With TASK, we obtain for WCr8 in I4/mmm an electronic DOS in a window of about ±0.2 eV centered on the Fermi energy of 0.549 states/eV per atom.
Calculations on the (110) orthorhombic MoPt2 surface in Immm (11.3-Å-thick slab) with HSE06 hybrid DFT yield an electronic DOS in a window of about ±0.2 eV centered on the Fermi energy of 0.574 states/eV per atom.
With optB88-vdW, we obtain for a thin film exposing the (001) face of Rh2B (~8 Å thick, outermost Rh replaced by Au) an electronic DOS in a window of about ±0.2 eV centered on the Fermi energy of 0.521 states/eV per atom.
Calculations on the (100) tetragonal Ti2TaSi2 surface in P4/mbm (10.0-Å-thick slab) with r2SCAN meta-GGA yield an electronic DOS in a window of about ±0.2 eV centered on the Fermi energy of 0.779 states/eV per atom.